DFT results

At the r2SCAN-L level, Ba2TaSnO6 (P4/mmm, No. 123) (under 8 GPa pressure) shows an atomic volume of 13.8 Å^3/atom.